First-principles data

r2SCAN+rVV10 run on OSG (SiCOH) with two methyl groups per three Si atoms (modeled as Si₂₇C₁₈O₄₅H₅₄), reaction Si-O + H2O → Si-OH + H-O of one molecule with one Si-O bond, in the final state, for one site chosen for a low-lying TS (bond length 1.61 Å, attacked Si neighbors: 4 O, leaving O neighbors: 2 Si, Si–O–Si angle: 133°) (remark: the glass is a bond-switching model) finished: distance from the attacked Si to the leaving O = 3.44 Å, distance from the attacked Si to the molecule's O = 1.62 Å, distance from the molecule's O to the transferred H = 1.84 Å, distance from the leaving O to the transferred H = 0.97 Å
r2SCAN+rVV10 run on normal-density amorphous SiO₂ generated by bond switching, reaction Si-O + HF → Si-F + H-O of one molecule with one Si-O bond, product structure from scission of a representative 1.62 Å bond in a 157° Si–O–Si bridge, target Si originally bound to 4 O, departing O to 2 Si (remark: the glass is a bond-switching model) finished: distance from the attacked Si to the leaving O = 2.96 Å, distance from the attacked Si to the molecule's F = 1.59 Å, distance from the molecule's F to the transferred H = 3.32 Å, distance from the leaving O to the transferred H = 0.97 Å
r2SCAN+rVV10 run on methyl-terminated OSG (SiCOH) with Me/Si = 1.0 (Si₂₂C₂₂O₃₃H₆₆ cell), reaction Si-O + HBr → Si-Br + H-O of one molecule with one Si-O bond, in the product formed at one typical bond 1.63 Å long, which had 3 O and 1 C around the attacked silicon and 2 Si around the outgoing oxygen at 133° to the bond (remark: the glass is a bond-switching model) finished: distance from the attacked Si to the leaving O = 3.35 Å, distance from the attacked Si to the molecule's Br = 2.21 Å, distance from the molecule's Br to the transferred H = 3.44 Å, distance from the leaving O to the transferred H = 0.97 Å